## alpha-aluminum(III) oxide, C interstitial defect, charge +2, atom: Al with 5 O at 1.84 to 2.04 Å and 1 C at 1.98 Å, 2.0 Å from the defect
r2SCAN ΔSCF results
remark: such values missed their lab check, which had only other elements; metastable, as the same atoms form a lower defect
ΔE_B(Al 2p) relative to the perfect crystal: 0.34 eV
initial-state contribution to the Al 2p core-level shift relative to the perfect crystal: 0.47 eV
final-state contribution to the Al 2p core-level shift relative to the perfect crystal: -0.13 eV

## Al2O3 on cation-terminated In0.5Ga0.5As(001), Al atom (bonded to 4 O at 1.70 to 1.79 Å; 1.4 Å into the amorphous Al2O3 from the interface) in a stack
r2SCAN ΔSCF on HSE06 geometries results
remark: atoms' shifts narrowly missed their lab check; one small model of the interface; the alloy is an ordered stand-in; the frozen core made Al's shifts 12% off in test molecules
E_B − ⟨E_B⟩ for Al 2p (average taken inside the amorphous Al2O3): -0.51 eV

## wurtzite AlN (P63mc), C on Al's site, charge -1, atom: Al with 4 N at 1.88 to 1.96 Å and 1 C at 2.21 Å, 2.2 Å from the defect
PBEsol ΔSCF on r2SCAN geometries results
remark: such values missed their lab check, which had only other elements
ΔE_B(Al 2p) relative to the perfect crystal: -0.66 eV

## TiN(001)/a-Al2O3/TiN(001) stack, Al atom (bonded to 5 O at 1.94 to 2.08 Å and 1 N at 2.04 Å; 2.3 Å into the amorphous Al2O3 from the electrode's outer plane) in a stack
PBEsol ΔSCF on r2SCAN geometries results
remark: atoms' shifts narrowly missed their lab check; one small model of the interface; the stack has a lower, rebuilt form; the shift's zero is unsure by a few tenths of an eV; the frozen core made Al's shifts 12% off in test molecules
aluminum 2p binding energy minus its average over the amorphous Al2O3 region 3 to 5.5 Å away from the metal: 0.03 eV
initial-state component of the Al 2p BE shift (vs. mean BE 3–5.5 Å from the metal in a-Al2O3): 0.59 eV
total minus initial-state Al 2p core-level shift (both relative to the mean line in amorphous Al2O3 at 3 to 5.5 Å from the metal): -0.56 eV

## bilayer of a-Al2O3 on top of a-SiO2, Al atom (bonded to 4 O at 1.77 to 1.98 Å and 1 Si at 2.58 Å; 1.5 Å from the defect's centre; 0.2 Å into the amorphous Al2O3 from the interface) at an O vacancy (charge 0; 0.5 Å into the amorphous SiO2 from the interface) in a stack
r2SCAN ΔSCF on HSE06 geometries results
remark: atoms' shifts narrowly missed their lab check; one small model of the interface; the frozen core made Al's shifts 12% off in test molecules
Al 2p chemical shift from the average binding energy in the bulk-like region of the amorphous Al2O3 in the absence of the defect: -0.32 eV

## Ti3AlC(001)/a-HfO2/Ti3AlC(001) stack, Al atom (bonded to 12 Ti at 2.84 to 3.14 Å; 4.1 Å into the electrode from the electrode's outer plane) in a stack
r2SCAN ΔSCF results
remark: atoms' shifts narrowly missed their lab check; one small model of the interface; the stack's own moments are left out; the frozen core made Al's shifts 12% off in test molecules
E_B(Al 2p) − mean E_B(Al 2p, electrode interior): 0.00 eV

## bilayer of a-ZrO2 on top of a-Al2O3, Al atom (bonded to 4 O at 1.73 to 1.75 Å; 5.6 Å into the amorphous Al2O3 from the interface) in a stack
HSE06 ΔSCF results
remark: atoms' shifts narrowly missed their lab check; one small model of the interface; the frozen core made Al's shifts 12% off in test molecules
E_B − ⟨E_B⟩ for Al 2p (average taken inside the amorphous Al2O3): -0.30 eV